Computed values

## diffusion of the pair of substitutional P and a vacancy on Si sites along the (011) twin boundary in MnP-type NiSi
PBEsol results
remark: not checked against measurements
ΔE_m ([100]): 1.60 eV
ΔE_m ([01-1]): 1.60 eV
lowest-direction migration energy relative to bulk: 0.03 eV
migration barrier in the easiest direction minus the bulk's, plus the segregation energy: -0.29 eV

## tetragonal strontium titanate, Mo(Ti), charge 0, spin 1, about C4h symmetry, nucleus: Ti with 6 O at 1.88 to 1.99 Å, 3.9 Å from the atom with the most spin, mean of 2 alike
DD-PBE0 on HSE06 geometries results
remark: hardly checked against measurements for such a metal; much of the isotropic part may be the PAW potential's error; some of the distortion may be the host's own; the orbital term is left out, and may be large
isotropic part of the ⁴⁷Ti hyperfine tensor: 2.26 MHz